{"formula": "Sc2Se3 (scandium sesquiselenide)", "sg": "Pnma", "case": "under biaxial strain of +2% in the (100) plane, other dimensions fixed", "xc": "revTPSS", "harmonic average of the effective mass of holes over crystal directions [mₑ]": 0.487}
{"formula": "Hf2GeSiO8", "sg": "P3m1", "xc": "PBEsol", "harmonic average of the effective mass of holes over crystal directions [mₑ]": 1.408}
{"formula": "HgZn4Se4Te", "sg": "Imm2", "case": "under biaxial strain of +1.2% in the (001) plane", "xc": "PBEsol+D3", "harmonic average of the effective mass of holes over crystal directions [mₑ]": 0.167, "strain energy [meV/atom]": 1.231, "average of the two in-plane principal stresses (tension taken as positive) [GPa]": 0.667}
{"formula": "CsCl-type caesium auride", "sg": "Pm-3m", "case": "+2.4% [001] uniaxial strain", "xc": "PBE", "harmonic average of the effective mass of holes over crystal directions [mₑ]": 0.238, "strain energy [meV/atom]": 1.194, "longitudinal stress in uniaxial tension (+) or compression (−) [GPa]": 0.385}